crystal  system  method  remark  result
clean In0.5Ga0.5As(110)  surface In atom (bonded to 3 As, and to O of the adsorbate; 0.5 Å below the adsorbate-free surface's top heavy atom) beside intact adsorbed O2, coverage 0.69 × 10¹⁴ cm⁻²  r2SCAN ΔSCF on r2SCAN+rVV10 geometries  its lab check passed, but had no case like this; the alloy is an ordered stand-in; a bond of the surface opens  In 3d5/2 chemical shift referenced to the substrate's own In 3d5/2 line 0.25 eV; In 3d5/2 initial-state shift vs. the substrate line 0.00 eV; ΔBE_final(In 3d5/2) vs. substrate peak 0.25 eV
clean InAs(110)  surface In atom (bonded to 3 As, and to C of the adsorbate; 0.1 Å below the adsorbate-free surface's top heavy atom) beside the adsorbed product of the step InMe3 → InMe2* + Me*, coverage 0.64 × 10¹⁴ cm⁻²  HSE06 ΔSCF on r2SCAN+rVV10 geometries  its lab check passed, but had no case like this; the product may have lower forms  In 3d5/2 chemical shift referenced to the substrate's own In 3d5/2 line -0.35 eV